Calculated properties

| Formula | Symmetry | System | Theory | Remark | Result |
|---|---|---|---|---|---|
| intrinsic stacking fault lying in the (111) plane of random substitutional fcc Al0.917Cu0.083 | - | no segregation | r2SCAN | rough | dilation normal to the fault plane 0.04 Å |
| amorphous indium gallium zinc oxide with an atomic ratio of In:Ga:Zn = 4:2:3 | - | O atom (bonded to 3 In and 1 Zn; 2.78 Å from the defect) at an O vacancy (charge 0; the missing O was bonded to 2 In and 1 Ga; nearest metals Ga at 1.6 Å, In at 1.8 Å, In at 1.9 Å, In at 3.1 Å and Ga at 3.3 Å) | LAK on r2SCAN geometries | such values missed their lab check; a learned potential made the glass | ¹⁷O quadrupole coupling constant (C_Q) -2.22 MHz |
| SiMeCl3 adsorbed on hydroxylated monoclinic ZrO2(-111), with 4.5 bridging OH per nm² | - | molecularly adsorbed at 0.75 per nm² | HSE06-D3//r2SCAN+rVV10 | not checked against measurements; partly dissociated, with a bond stretched by over 18%; at best metastable, as a reacted form is lower in r2SCAN+rVV10; a bond of the surface opens | E_ads (negative for stable adsorption) -2.11 eV |
| zinc blende AlN doped with Ge on 6.25% of cation sites, charge-compensated by cation vacancies on 2.08% of cation sites | - | unstressed, disorder represented by a single Al44Ge3N48 quasirandom cell | r2SCAN+rVV10 | - | effective coordination number of aluminum 4.0; average length of bonds to Al 1.888 Å; effective coordination number of germanium 3.9; average length of bonds to Ge 1.869 Å; effective coordination number of nitrogen 3.9; average length of bonds to N 1.887 Å |
| Cu self-diffusion along the coincidence interface of Cu(111) with Mo(110) | - | 10:8 interface supercell, azimuthal rotation 5.3°, misfit strain of 0.3% and -1.7% taken up by Mo | r2SCAN | this method missed its lab check; an idealized interface | vacancy formation energy of Cu 0.99 eV; energy required to form a Cu self-interstitial 2.62 eV |
| rutile (100) TiO2/GeO2 SL | - | 1/3 periodicity in cation planes, lattice fixed at its zero-stress parameters, space group P2/m, directions as in ideal rutile, single domain at T = 0 K | r2SCAN+rVV10 with PBEsol's Born charges and ε∞ | this method missed its lab check; undoped rutile TiO2 comes out much too soft | average total (electronic + ionic) dielectric constant 30.3; static permittivity ε_⊥ perpendicular to the layers 18.6; ε_a(0) 18.6; static ε_r along b 20.3; static relative permittivity along the c axis 52.1 |
| gaseous Rh(NH3) | - | name: amminerhodium | binary-encounter-Bethe (BEB) theory on Hartree-Fock orbitals with an ωB97M-V threshold | not checked against measurements; Hartree-Fock's electronic state may differ from DFT's | total electron-impact ionization cross section Q_ion(50 eV) 9.38 Å²; total electron-impact ionization cross section Q_ion(70 eV) 9.57 Å²; total electron-impact ionization cross section Q_ion(100 eV) 9.21 Å²; total electron-impact ionization cross section Q_ion(200 eV) 7.37 Å²; total electron-impact ionization cross section Q_ion(500 eV) 4.42 Å²; total electron-impact ionization cross section Q_ion(1000 eV) 2.71 Å² |
| the gas-phase dissociative electron attachment e⁻ + GaCl2Br → GaCl2 + Br⁻ | - | - | r2SCAN-D4//ωB97X-D3(BJ) | not checked against measurements | thermodynamic threshold (T = 0 K) 0.21 eV |
| TiN(111) with θ(O) = 1 at the next N sites and θ(H) = 1/3 on top of the O | - | reaction pyridine → C5H4N* + H* (by C-H scission), in-plane cell area 0.93 nm², pressure of the gas 10 Pa | transition-state theory on rev-vdW-DF2//r2SCAN+rVV10 | this method missed its lab check on sticking probabilities; from a constrained structure, not a true saddle; with estimated vibrations | activation energy of the reaction from the adsorbed state, from the local Arrhenius slope at 250 °C 3.62 eV; log10 of the rate constant from the adsorbed state in s⁻¹ at 250 °C -22.5; log10 of the backward rate constant (s⁻¹) at 250 °C -4.9; log10 of the reaction probability at 250 °C -32.3 |
| gas-phase reaction Ti(NHMe)(NMe2)3 → TiH(NMe2)3 + HN=CH2 | - | - | PBE0-D3(BJ) | not checked against measurements | enthalpy of reaction at 298 K 209.6 kJ/mol; reaction entropy ΔS_r (298 K, 1 bar) 146 J/(mol K) |
| intrinsic fault in the stacking of the (111) planes of a random zincblende Ga0.75Al0.25Sb alloy | - | no segregation | r2SCAN | this method missed its lab check | SFE 41.8 mJ/m² |
| In-Zn-O in the amorphous phase (In:Zn at. ratio 2:1) | - | In atom (bonded to 6 O; 3.51 Å from the defect) at interstitial H (charge +1; as a hydroxyl; nearest metals Zn at 2.7 Å, In at 2.7 Å, In at 2.9 Å, Zn at 3.0 Å and In at 3.2 Å) | r2SCAN | not checked against measurements; a learned potential made the glass; without the cell's charged background, about 0.2 eV higher per unit of positive charge; with the core hole its sign may differ | initial-state In 1s core-level binding energy shift relative to the In average in the defect-free film -0.36 eV; defect-induced initial-state shift in the In 1s binding energy of the same atom 0.09 eV |
| diamond cubic elemental silicon | - | (C_i–Pt_Si) defect complex, charge +1, spin 1/2, about Cs symmetry, nucleus: Si with 4 Si at 2.34 to 2.37 Å, 3.43 Å from the atom with the most spin, mean of 2 alike | PBEsol on HSE06 geometries | - | net spin within the atom's Voronoi cell 0.029 electrons |
| Y2O3 bulk phase | Ia-3 | etch reaction 1/2 Y2O3(s) + 3 HCOOH(g) → Y(HCOO)3(g) + 1.5 H2O(g) | ωB97M-V//r2SCAN+rVV10 | only r2SCAN+rVV10 has a lab check's verdict | ΔE_rxn per atom removed (overall reaction) 0.55 eV |
| the gas-phase reaction TaBr5 + HF → TaFBr4 + HBr | - | - | CCSD(T)//PBE0-D3(BJ) | - | enthalpy of reaction at 298 K -28.9 kJ/mol |
| aniline adsorbed on a free sheet of graphene | - | coverage 0.77 per nm², intact | r2SCAN+rVV10 | - | E_ads (negative for stable adsorption) -0.55 eV |